Compound & Symmetry & Functional & Remark & TO phonon frequency at Γ [cm^-1] \\
\hline
perovskite KMgF3 & Pm-3m & rVV10 & the highest polar mode's & 467 \\